Calculated properties

According to vdW-DF, Ta3VO10 (P1, #1) (remark: doubtful: it includes the strain energy of another functional's geometry) has a mixing energy relative to Ta2O5 and V2O5 in the C2/c structure of 15.11 meV atom⁻¹.
According to vdW-DF, TaVO5 (P-1, #2) (remark: doubtful: it includes the strain energy of another functional's geometry) has a mixing energy relative to Ta2O5 and V2O5 in the C2/c structure of 20.90 meV atom⁻¹.